First-principles data

formula, symmetry, method, ε′(633 nm), imaginary part of the relative permittivity at 633 nm
ScNiRuSn, F-43m, r2SCAN meta-GGA, 6.8, 18